When NbMn2Si2 [I4/mmm] is calculated with r²SCAN, the density is 6.27 g/cm³, the cohesive energy is 4.82 eV/atom and the states at Fermi level is 0.332 per eV per atom.